| Compound | Symmetry | Theory | Calculated E$_{gap}$ with SO coupling [eV] | expt. |
|---|---|---|---|---|
| Mg2CuAu9 | P4/mmm | r2SCAN meta-GGA | 0.00 | - |
| In$_{5}$GaBi | P4/mmm, No. 123 | r2SCAN meta-GGA | 0.00 | - |
| BaSnAs$_{2}$ | I4/mcm, No. 140 | r²SCAN+rVV10 | 0.00 | - |
| Pd$_{12}$Pt$_{5}$Ag | C2/m, No. 12 | r2SCAN meta-GGA | 0.00 | - |
| La$_{4}$Pt$_{7}$ | C222, No. 21 | r2SCAN meta-GGA | 0.00 | - |
| Sc$_{2}$HfRh$_{3}$Ge$_{3}$ | Amm2, No. 38 | r2SCAN meta-GGA | 0.00 | - |
| Mg$_{6}$NiSn | P4$_{2}$cm, No. 101 | r2SCAN meta-GGA | 0.00 | - |
| Y$_{2}$NiSb | Amm2, No. 38 | r2SCAN meta-GGA | 0.00 | - |
| Hf$_{3}$Ni$_{3}$PdAs$_{4}$ | Pm, No. 6 | HSE06 hybrid DFT | 0.00 | - |
| NiCo2Te4 | Fd-3m | HSE06 hybrid DFT | 0.00 | - |
| HfFeSb | F$\bar{4}$3m, No. 216 | r2SCAN meta-GGA | 0.00 | - |
| ZnPt$_{12}$O$_{16}$ | Fm$\bar{3}$, No. 202 | HSE06 hybrid DFT | 0.00 | - |
| Ca$_{2}$PtAuN | P4/mmm, No. 123 | HSE06 hybrid DFT | 0.00 | - |
| C36 Laves phase HfZn$_{2}$ | - | r2SCAN meta-GGA | 0.00 | HfZn2 (cubic Laves, MgCu2 type, Fd-3m): band gap = 0 eV (a metal, no gap) |
| Mg$_{2}$IrGe | P6$_{3}$/mmc, No. 194 | r2SCAN meta-GGA | 0.00 | - |
| MgTlP | R-3m | HSE06 hybrid DFT | 0.00 | - |
| UNpFeIr | F$\bar{4}$3m, No. 216 | r2SCAN meta-GGA | 0.00 | - |
| PtCu$_{4}$ | I4/m, No. 87 | r2SCAN meta-GGA | 0.00 | - |
| Mg5Rh4Au | P4/mmm | r2SCAN meta-GGA | 0.00 | - |
| Pd8As2Te | C2/m | HSE06 hybrid DFT | 0.00 | - |
| BaPd$_{2}$SnP | P4/nmm, No. 129 | r2SCAN meta-GGA | 0.00 | - |
| MgPdPtAl | F-43m | r2SCAN meta-GGA | 0.00 | - |
| SrPd$_{2}$Au$_{4}$ | I4/mmm, No. 139 | r2SCAN meta-GGA | 0.00 | - |
| Ca$_{3}$Pt$_{8}$Ga | R3m, No. 160 | r2SCAN meta-GGA | 0.00 | - |
| Rb$_{4}$NaNp$_{3}$O$_{12}$ | Im$\bar{3}$m, No. 229 | r2SCAN meta-GGA | 0.38 | - |
| Nb$_{2}$WCr | P4/mmm, No. 123 | r2SCAN meta-GGA | 0.00 | - |
| La$_{5}$Pb$_{3}$Sb | P6$_{3}$/mcm, No. 193 | HSE06 hybrid DFT | 0.00 | - |
| PdAu$_{2}$ | R$\bar{3}$m, No. 166 | r2SCAN meta-GGA | 0.00 | - |
| La$_{2}$AuIn$_{8}$ | P4/mmm, No. 123 | r2SCAN meta-GGA | 0.00 | - |
| Sr$_{6}$CuAu$_{2}$ | Pnnm, No. 58 | r2SCAN meta-GGA | 0.00 | - |
| Ta$_{2}$RhPd$_{6}$ | C2/m, No. 12 | r2SCAN meta-GGA | 0.00 | - |
| AgAu$_{4}$Bi | F$\bar{4}$3m, No. 216 | r2SCAN meta-GGA | 0.00 | - |